Calculated properties

## TaWV₂C₄ (tantalum tungsten vanadium carbide) (P3m1)
BLYP results
DOS near EF (about ±0.2 eV): 0.799 states/eV per atom

## WAgPtNi (I-4m2)
hybrid DFT (HSE06) results
DOS near EF (about ±0.2 eV): 0.562 states/eV per atom
average electron speed at the Fermi level: 3.823 10⁵ m/s

## YNiGe2 (R-3m)
OFR2 results
DOS near EF (about ±0.2 eV): 0.312 states/eV per atom
average electron speed at the Fermi level: 6.162 10⁵ m/s

## Sc-Ag-Ga-Sn compound ScAgGaSn (Pmmm)
LAK results
DOS near EF (about ±0.2 eV): 0.345 states/eV per atom
average electron speed at the Fermi level: 7.760 10⁵ m/s

## YGaH₆ (yttrium gallium hydride) (R3̄m)
GAM results
DOS near EF (about ±0.2 eV): 0.067 states/eV per atom

## ScPt3Al2 (P4/mmm)
hybrid DFT (HSE06) results
DOS near EF (about ±0.2 eV): 0.336 states/eV per atom

## HfTaSi₂C₄ (P3m1)
hybrid DFT (HSE06) results
DOS near EF (about ±0.2 eV): 0.201 states/eV per atom

## Co4CuAgAl2 (Cmmm)
WC results
DOS near EF (about ±0.2 eV): 1.346 states/eV per atom
near-EF spin polarization: -75.48 %
max. atomic spin moment ms: 1.065 μB

## MoGaB4 (Immm)
DFT-PBEsol results
DOS near EF (about ±0.2 eV): 0.385 states/eV per atom
G_VRH: 128.8 GPa
modulus of elasticity (Hill average): 326.9 GPa
isotropically averaged Drude plasma energy: 6.084 eV
direction-averaged resistivity scaling figure of merit (ρ0λ): 8.041 10⁻¹⁶ Ω m²
Poisson's ratio from the Hill-averaged bulk and shear moduli: 0.269

## Mo-Co compound Mo₂Co (I4/mcm), using the Ta₂Co cell parameters
rVV10 results
DOS near EF (about ±0.2 eV): 1.291 states/eV per atom

## HfVTi₂N₄ (hafnium vanadium titanium nitride) (Pmmm)
DFT (r2SCAN) results
DOS near EF (about ±0.2 eV): 0.460 states/eV per atom

## TaAlSi (tantalum aluminum silicide) (P3₂12)
DFT (r2SCAN) results
DOS near EF (about ±0.2 eV): 0.409 states/eV per atom

## HfTi2Te6 (P-31m), -3% biaxial strain in the (0001) plane, other dimensions held
HSE06+D3(BJ) results
DOS near EF (about ±0.2 eV): 0.308 states/eV per atom
⟨σ∥⟩ (tension positive): -3.799 GPa

## Hf₂InC (hafnium indium carbide) (R3̄m)
SCAN+rVV10 results
DOS near EF (about ±0.2 eV): 0.210 states/eV per atom
average electron speed at the Fermi level: 6.955 10⁵ m/s

## bct In, +1.5% (100) biaxial strain
HISS results
DOS near EF (about ±0.2 eV): 0.369 states/eV per atom
average electron speed at the Fermi level: 18.01 10⁵ m/s

## La-Pd-Ir-Mg compound La₂PdIrMg₄ (Amm2), using the La₂PdIrIn₄ cell parameters
BEEF-vdW results
DOS near EF (about ±0.2 eV): 0.700 states/eV per atom